- Ti2Ge3Si [C2221]: DFT-PBEsol average volume per atom 15.1 A^3/atom
- SrAl2O4 (strontium aluminate) [Fd-3m]: DFT-HSE06 total magnetic moment per atom 0.00 μ_B/atom
- B3 aluminum phosphide, Fe-for-Al substitution (Fe_Al): the study of a defect (r2SCAN, along one configuration coordinate) full width at half-maximum (FWHM) of the defect-related PL band at 300 K 0.18 eV
- MgHf3N4 [Pm-3m]: r2SCAN+rVV10 density 11.40 g/cc, decomposition energy ΔE_d (compound minus competing phases) -17 meV per atom, cohesive energy (E_coh) 7.04 eV atom⁻¹, N(E_F) 0.14 per eV per atom
- alpha-Ga4GeO8 [C2/m], (20-1)-oriented surface: the study of adsorption in HSE06+D4 (starting from r2SCAN's structures) OH adsorption energy (HSE06+D4) 1.60 eV
- Cd4TeSe3 [I-42m]: DFT-r2SCAN theoretical electronic band gap 1.00 eV
- LuWN3 [C2/c]: DFT-r2SCAN total magnetic moment per atom 0.00 μ_B/atom
- Sr7Cu8PdO16 [C2/m]: r2SCAN+U formation energy -1.76 eV atom⁻¹
- Cu8Ge3 [R-3c]: r2SCAN+rVV10, with faces that a learned potential relaxed and DFT didn't formation energy of a 5 nm nanoparticle from MLIP-relaxed slabs (no DFT relaxation) 0.179 eV atom⁻¹
- VCrC [P21212], (101) surface: DFT-r2SCAN work function Φ 3.54 eV
- LiAgTiF6 [P321]: DFT-HSE06 theoretical minimum vertical gap between the valence and conduction bands 4.07 eV
- ZnIn2GeN4 [Pmn21]: DFT-HSE06 theoretical minimum vertical gap between the valence and conduction bands 1.70 eV, theoretical band gap with SOC 1.70 eV